DFT results

With PBE, we obtain for Rb3NbSe4 in No. 121 (pressure: 1.5 GPa) an effective mass of electrons of 1.04 mₑ.
With LDA, we obtain for Na2KInF6 in No. 225 a calculated direct gap Eg,dir of 4.434 eV.
Calculations on Sr2RuNbO6 in No. 87 with SCAN yield a calculated E_gap of 0.00 eV.
With PBEsol, we obtain for Ru2B3 in No. 194 ((0001) biaxial strain, ε∥ = +1%, ε⊥ = 0) a near-Fermi-level density of states (DOS, window half-width ≈ 0.2 eV) of 0.207 states/eV per atom, a strain energy per atom of 4.028 meV per atom and an avg. in-plane stress (+ = tension) of 6.695 GPa.
Calculations on W2SiC in P4/mmm with PBE yield a calculated E_gap of 0.00 eV.
Calculations on a sheet of CdBr2 with PET-MAD-S 1.6 (machine-learned potential) yield an in-plane ⟨Y2D⟩ of 26.04 N/m.
With HSE03, we obtain for SiGe in No. 25 a calculated E_gap of 0.89 eV. Measurements on Si0.5Ge0.5 (alloy, amorphous) find an optical gap of 1.45 eV (film, hydrogenated a-Si,Ge:H, about 50 at.% Ge, glow discharge, Tauc plot).
With PBE, we obtain for Tl in No. 194 (-1% equibiaxial strain in (0001)) (remark: doubtful: the k-mesh, or the interpolation on it, may be too coarse) a lattice constant c of 5.593 angstrom, a crystallographic density Dx of 10.93 g/cm³, an average nearest-neighbour interatomic distance of 3.478 angstrom, a min. Tl–1NN distance of 3.478 angstrom and a strain perpendicular to the (0001) plane of 0.638 %. Measurements on unstrained Tl (hex, P63/mmc) find a density of 11.85 g/cm³. Measurements on unstrained Tl (α, hexagonal, P63/mmc) find a = 3.45, c = 5.52 Å.